Calculated properties

the ordered Ta0.5Nb0.5N (11-20) surface (P-6m2, No. 187) (6.0 Å thick film) was studied in DFT-PBE, where its mean density of states in a window of roughly ±0.2 eV centred on EF equals 0.584 states/eV per atom.
Within DFT-PBEsol, the (001) surface of AuSn2 (I4/mmm) (19.4 Å film) is found to have a mean density of states in a window of roughly ±0.2 eV centred on EF of 0.385 states/eV per atom.
A film with its surfaces parallel to the (001) planes of WSi2 (roughly 8 angstroms thick) was studied in DFT (LDA), where its mean density of states in a window of roughly ±0.2 eV centred on EF equals 0.636 states/eV per atom.
the orthorhombic Co2Si (100) surface (7.2 Å thick film) was studied in DFT-PBEsol, where its mean density of states in a window of roughly ±0.2 eV centred on EF equals 1.141 states/eV per atom, its DOS spin polarization near EF equals -39.47 % and its max. atomic spin moment ms equals 1.429 Bohr magnetons.